transition-state theory on HSE06-D3(BJ)//r2SCAN+rVV10 (no better than guessing on published processes) run on Ge(100)-(2×1), with one H on each dimer atom versus amorphous Si3N4 with 4.3 NH2 and 4.3 NH per nm², initial uptake of MoF6 with no inhibitor, precursor partial pressure 10 Pa (remark: r2SCAN+rVV10 missed its lab check on sticking probabilities; first steps on ideal surfaces, not a film's selectivity; one patch of a glass that a learned potential made; the limits are for a further step that takes 1 s or no time; the slab has a lower form; this approach missed its lab check on selectivity; uptake on H-terminated Ge may be too low) finished: lower-bound log10 uptake selectivity (rate on H-terminated Ge over rate on Si3N4) at 250 °C = -11.6, lower-bound log10 uptake selectivity (rate on H-terminated Ge over rate on Si3N4) at 400 °C = -8.7, lower-bound log10 uptake selectivity (rate on H-terminated Ge over rate on Si3N4) at 550 °C = -6.8, log10 uptake rate ratio (H-terminated Ge/Si3N4, 250 °C, upper bound) = -7.1, log10 uptake rate ratio (H-terminated Ge/Si3N4, 400 °C, upper bound) = -5.1, log10 uptake rate ratio (H-terminated Ge/Si3N4, 550 °C, upper bound) = -3.9